Calculated properties

Formula  Symmetry  Case  Functional  Remark  Result  experimental value
SnSi$_5$C$_6$  P3m1  -  G0W0+BSE  -  lowest direct exciton binding energy 0.207 eV; 589 nm refractive index with excitonic contributions included 2.683  -
LuYO$_4$  Cm  -  HSE06+BSE  doubtful  lowest direct exciton binding energy 2.025 eV; E$_{opt}$ (first bright exciton) 3.844 eV; 589 nm refractive index with excitonic contributions included 2.012  -
wurtzite-derived Mg$_2$PN$_3$  -  biaxial ε$_∥$ = +2%, (100) plane  HSE06+BSE  -  lowest direct exciton binding energy 0.611 eV; E$_{opt}$ (first bright exciton) 5.128 eV; 589 nm refractive index with excitonic contributions included 2.172  -
cubic double perovskite Sr$_2$AlNbO$_6$  -  biaxial ε$_∥$ = +2%, (111) plane  HSE06+BSE  -  lowest direct exciton binding energy 0.685 eV; 589 nm refractive index with excitonic contributions included 2.190  -
Ca$_2$HgF$_6$  Immm  biaxial ε$_∥$ = -2.4%, (001) plane  HSE06+BSE  -  lowest direct exciton binding energy 1.690 eV; 589 nm refractive index with excitonic contributions included 1.657  -
LiNbO3-type MgTiO$_3$  R3c  -  HSE06+BSE  -  lowest direct exciton binding energy 0.914 eV; E$_{opt}$ (first bright exciton) 4.457 eV; 589 nm refractive index with excitonic contributions included 2.299  MgTiO3 (geikielite (hexagonal), R-3): refractive index = 2.19 (mean index)
LaHfNbO$_6$  P-31c  biaxial ε$_∥$ = +1%, (0001) plane  HSE06+BSE  doubtful  lowest direct exciton binding energy 0.917 eV; E$_{opt}$ (first bright exciton) 4.596 eV; 589 nm refractive index with excitonic contributions included 2.173  -
CaGa$_2$P$_2$O$_7$  R32  -  HSE06+BSE  -  lowest direct exciton binding energy 0.911 eV; E$_{opt}$ (first bright exciton) 4.187 eV; 589 nm refractive index with excitonic contributions included 1.878  -